Computed values

| Compound | Space group | Theory | Result |
|---|---|---|---|
| RbPt₃Hg₅ | P6/mmm | r2SCAN meta-GGA | calculated bandgap 0.00 eV |
| HgNb₂S₄ | R-3m | r2SCAN+rVV10 | largest site-resolved magnetic moment 0.30 μB; magnetic polarization J 0.09 T; magnitude of the spin polarisation of the Fermi-level density of states 52 %; energy of the lowest non-ferromagnetic order relative to the ferromagnetic state 1 meV per magnetic atom |
| UPd₂Ga | Pnma | r2SCAN meta-GGA | enthalpy of formation -0.61 eV per atom |
| NiTi₃S₆ | R-3 | DFT (PBE) | ρ 3.86 g cm⁻³; energy relative to the most stable decomposition products 2 meV atom⁻¹; cohesion energy 5.11 eV per atom; N(EF) 0.35 per eV per atom |